Computed values

trigonal Ir2Ag3Cu11 in P3m1, #156 | PET-OMat-S (machine-learned potential) | formation energy 0.12 eV/atom
trigonal Na2GaAlO4 in P-3m1, #164 | PBEsol | density 3.642 g/cm³ | mean distance to the nearest neighbour 2.010 Å | lattice constant a 2.967 Å | lattice constant c 12.37 Å | mean distance from the Na site to its 2 nearest neighbours 2.092 Å
orthorhombic InAl3As3Sb in Ima2, #46, at the lattice parameters of GaAl3As3Sb | HSE06+D3(BJ) | calculated smallest direct gap 1.541 eV
rhombohedral yttrium oxide in R-3c, #167 | HSE06 | calculated band gap 6.09 eV; vs observed: Y2O3 (Ia-3): band gap = 5.6 eV (approximate value)
GaAlN2 in P3m1 | PET-OMAD-S (machine-learned potential) | volume 10.9 Å³/atom
cubic Ca2TiSnO6 in Fm-3m, #225 | vdW-DF-C09 | formation energy -2.85 eV/atom
YGaAlN3 in C2/m | PET-OMAD-S (machine-learned potential) | shear modulus (Hill average) 65.38 GPa | Young's modulus (Hill average) 173.0 GPa | Poisson's ratio (Hill average) 0.323 | longitudinal speed of sound in a polycrystal 6.598 km/s | transverse speed of sound in a polycrystal 3.375 km/s | elastic Debye temperature 506.5 K
trigonal SnCSi2Te8 in P3m1, #156 | revPBE+D3(BJ) | density of states within about 0.4 eV of the Fermi level 0.732 states/eV per atom